{"compound": "Fe_3 cluster adsorbed on Ti(0001)", "system": "lowest-energy 2D structure, lying flat", "method": "DFT (PBEsol)", "remark": "the program warned about an electronic state; the slab's magnetism may be an artefact; its magnetic state differs between methods", "shortest Fe-Fe distance within the cluster [Å]": 2.44, "shortest distance to a surface Ti atom [Å]": 2.24, "net Hirshfeld spin moment on the cluster [μB]": 5.0, "adhesion energy against the free cluster frozen in this shape (positive if bound) [eV]": 10.36}
{"compound": "iron cluster (n = 5) on a bare GaAs(110) substrate", "system": "lowest-energy 2D structure, lying flat", "method": "r²SCAN+rVV10", "remark": "its magnetic state differs between methods; the flat form isn't level", "shortest Fe-Fe distance within the cluster [Å]": 2.26, "shortest distance to a surface Ga atom [Å]": 2.46, "net Bader charge on the cluster [e]": 1.75, "net Hirshfeld spin moment on the cluster [μB]": 15.1, "adhesion energy against the free cluster frozen in this shape (positive if bound) [eV]": 9.14}